Task: estimate the DFT (PBEsol) result for ordered TaAs0.5P0.5 [R3m, rhombohedral].
Answer: bulk modulus B 190 GPa

Q: What does DFT (PBEsol) give for BeZnS2 [I-42d, tetragonal]?
A: The bulk modulus B is 88 GPa.

Q: What does DFT-LDA give for CaBiAsO6 [P312, trigonal]?
A: The bulk modulus B is 113 GPa.

Task: estimate the HSE06 hybrid DFT result for BaNiZnCl6 [P312, trigonal].
Answer: bulk modulus B 36 GPa

Q: What does PET-MAD-S 1.6 (machine-learned potential) give for Mg2AsCl [P4/mmm, tetragonal]?
A: The bulk modulus B is 57 GPa.

Q: What does HSE06+D3(BJ) give for ordered Mg0.5Zn0.5PbBr4 [C2/m, monoclinic]?
A: The bulk modulus B is 21 GPa.

Task: estimate the DFT (PBEsol) result for Ba4Pb3O10 [I4/mmm].
Answer: bulk modulus B 106 GPa

Q: What does PET-OMat-S (machine-learned potential) give for TaWIr6 [P4/mmm, tetragonal]?
A: The bulk modulus B is 316 GPa.

Q: What does DFT (PBEsol) give for MgTl2SiTe4 [I-42m, tetragonal]?
A: The bulk modulus B is 27 GPa.

Task: estimate the MACE-MPA-0 (machine-learned potential) result for ordered LaMn2Al0.5Ga1.5C [I4mm, tetragonal].
Answer: bulk modulus B 101 GPa

Task: estimate the PET-OMat-S (machine-learned potential) result for BaSrZnSi [R3m, rhombohedral].
Answer: bulk modulus B 28 GPa

Q: What does PET-OMAD-S (machine-learned potential) give for CsLuSSe [R3m, rhombohedral]?
A: The bulk modulus B is 41 GPa.

Q: What does PET-OMat-S (machine-learned potential) give for Sc3CoNiPt [I4/mmm, tetragonal]?
A: The bulk modulus B is 116 GPa.

Q: What does WC give for ZrAuAl [F-43m, cubic]?
A: The bulk modulus B is 128 GPa.

Task: estimate the DFT (PBEsol) result for Ba3Bi2 [R-3].
Answer: bulk modulus B 25 GPa

Q: What does DFT (PBEsol) give for SrIn5Pd2 [Immm, orthorhombic]?
A: The bulk modulus B is 67 GPa.